Compound; Case; Method; Remark; Mean travel of the anions relative to the cations [Å]; Effective charge of an anion over its travel [e]
wurtzite AlN containing 4.17 at.% erbium relative to total cations; stress-free, one quasi-random Al46Er2N48 cell, uniform polarization reversal through the layered hexagonal structure; r²SCAN+rVV10; -; 1.176; -2.97
indium-doped wurtzite AlN, 16.7% of cation sites, column-ordered along the c direction; stress-free, Al40In8N48 cell, uniform polarization reversal through the layered hexagonal structure; r²SCAN+rVV10; -; 1.205; -2.97
ZrO2 (polar orthorhombic, Pca2_1) co-doped with Al on 3.12% and Y on 3.12% of cation sites, with charge-compensating vacancies on 1.56% of the O sublattice; stress-free, one quasi-random Zr30AlYO63 cell, uniform polarization reversal through the tetragonal structure; r²SCAN+rVV10; -; 0.483; -1.96
polar orthorhombic (Pca21) HfO2 with Si on 6.25% of the cation sites; stress-free, one quasi-random Hf30Si2O64 cell, uniform polarization reversal through the tetragonal structure; r²SCAN+rVV10; the tetragonal structure is distorted; 0.456; -1.92
Hf0.5Zr0.5O2:Sr (Pca2₁, 3.12% cation-site substitution, 1.56% of O sites vacant for charge balance); stress-free, one quasi-random Zr16Hf15SrO63 cell, uniform polarization reversal with the polar and spacer layers swapping roles; r²SCAN+rVV10; -; 0.534; -1.96
Pca2₁ Hf0.5Zr0.5O2 with 6.25% Y on cation sites and 3.12% F on anion sites; stress-free, one quasi-random Hf15Zr15Y2O62F2 cell, uniform polarization reversal through the tetragonal structure; r²SCAN+rVV10; -; 0.562; -1.89
Si-substituted Pca2₁ Hf0.5Zr0.5O2, 6.25% of cation sites; (001) film at -2% biaxial strain, one quasi-random Hf15Zr15Si2O64 cell, uniform polarization reversal through the tetragonal structure; r²SCAN+rVV10; -; 0.508; -2.01
Hf0.5Zr0.5O2:Mn (Pca2₁, 6.25% cation-site substitution, 3.12% of O sites vacant for charge balance); stress-free, one quasi-random Hf15Zr15Mn2O62 cell, uniform polarization reversal with the polar and spacer layers swapping roles; r²SCAN+rVV10; -; 0.531; -1.97
wurtzite AlN containing 25 at.% ytterbium relative to total cations; stress-free, one quasi-random Al36Yb12N48 cell, uniform polarization reversal through the layered hexagonal structure; r²SCAN+rVV10; -; 1.115; -3.00
HfO2:Sr (Pca2₁, 3.12% cation-site substitution, 1.56% of O sites vacant for charge balance); (111) film at -1% biaxial strain, one quasi-random Hf31SrO63 cell, uniform polarization reversal with the polar and spacer layers swapping roles; r²SCAN+rVV10; -; 0.552; -1.95
Ti-substituted Pca2₁ ZrO2, 6.25% of cation sites; (001) film at 0% biaxial strain, one quasi-random Zr30Ti2O64 cell, uniform polarization reversal with the polar and spacer layers swapping roles; r²SCAN+rVV10; -; 0.557; -1.97
HfO2:Mg (Pca2₁, 3.12% cation-site substitution, 1.56% of O sites vacant for charge balance); (001) film at -3% biaxial strain, one quasi-random Hf31MgO63 cell, uniform polarization reversal with the polar and spacer layers swapping roles; r²SCAN+rVV10; -; 0.589; -2.05
HfO2:In (Pca2₁, 6.25% cation-site substitution, 1.56% of O sites vacant for charge balance); stress-free, one quasi-random Hf30In2O63 cell, uniform polarization reversal with oxygen crossing the cation planes, through Pbcm; r²SCAN+rVV10; -; 0.708; -2.04
wurtzite Al0.67Sc0.33N with Si on 6.25% of the cation sites and compensating vacancies on 2.08% of the cation sites; stress-free, one quasi-random Al28Sc16Si3N48 cell, uniform polarization reversal through the layered hexagonal structure; r²SCAN+rVV10; -; 1.062; -3.01
Ce-substituted Pca2₁ ZrO2, 6.25% of cation sites; (111) film at +2% biaxial strain, one quasi-random Zr30Ce2O64 cell, uniform polarization reversal with the polar and spacer layers swapping roles; r²SCAN+rVV10; -; 0.509; -1.95
polar orthorhombic (Pca21) Hf0.5Zr0.5O2 with Y on 6.25% of the cation sites and compensating vacancies on 1.56% of the O sites; (001) film at +1% biaxial strain, one quasi-random Hf15Zr15Y2O63 cell, uniform polarization reversal with oxygen crossing the cation planes, through Pbcm; r²SCAN+rVV10; -; 0.718; -2.05
wurtzite-structure AlN containing 12.5 at.% calcium and 12.5 at.% silicon relative to total cations; stress-free, one quasi-random Al36Ca6Si6N48 cell, uniform polarization reversal through the layered hexagonal structure; r²SCAN+rVV10; -; 1.182; -3.00
polar o-Hf0.5Zr0.5O2 co-doped on the cation sublattice with Sc (12.5%) and Nb (12.5%); stress-free, one quasi-random Hf12Zr12Sc4Nb4O64 cell, uniform polarization reversal through the tetragonal structure; r²SCAN+rVV10; -; 0.574; -1.98
polar orthorhombic (Pca21) Hf0.5Zr0.5O2 with Dy on 6.25% of the cation sites and compensating vacancies on 1.56% of the O sites; stress-free, one quasi-random Hf15Zr15Dy2O63 cell, uniform polarization reversal with the polar and spacer layers swapping roles; r²SCAN+rVV10; -; 0.535; -1.96
ZrO2 (polar orthorhombic, Pca2_1) co-doped with La on 3.12% and Gd on 3.12% of cation sites, with charge-compensating vacancies on 1.56% of the O sublattice; stress-free, one quasi-random Zr30LaGdO63 cell, uniform polarization reversal with oxygen crossing the cation planes, through Pbcm; r²SCAN+rVV10; -; 0.701; -2.02
HfO2 (polar orthorhombic, Pca2_1) co-doped with Gd on 6.25% and Si on 3.12% of cation sites, with charge-compensating vacancies on 1.56% of the O sublattice; stress-free, one quasi-random Hf29Gd2SiO63 cell, uniform polarization reversal through the tetragonal structure; r²SCAN+rVV10; -; 0.492; -1.95
Si-substituted Pca2₁ Hf0.5Zr0.5O2, 3.12% of cation sites; stress-free, one quasi-random Zr16Hf15SiO64 cell, uniform polarization reversal with the polar and spacer layers swapping roles; r²SCAN+rVV10; -; 0.536; -1.95
wurtzite-structure AlN containing 16.7 at.% calcium and 16.7 at.% silicon relative to total cations; stress-free, one quasi-random Al32Ca8Si8N48 cell, uniform polarization reversal through the layered hexagonal structure; r²SCAN+rVV10; -; 1.181; -3.00
Hf0.5Zr0.5O2:Pb (Pca2₁, 6.25% cation-site substitution, 3.12% of O sites vacant for charge balance); stress-free, one quasi-random Hf15Zr15Pb2O62 cell, uniform polarization reversal with the polar and spacer layers swapping roles; r²SCAN+rVV10; -; 0.503; -1.96